DFT results

B2 NdCd(110) on a NaCl-type sodium iodide (100) substrate by r2SCAN+rVV10 (remark: this method failed a lab check: work of separation) => work of separation per unit area 0.41 J/m²